First-principles data

PdAuAg2Sn6 (P2) ([100] axis strained uniaxially by +0.8%) was studied in r²SCAN, where its longest distance from Sn to its first shell of neighbours equals 3.492 Å and its mean transverse strain equals -0.331 %.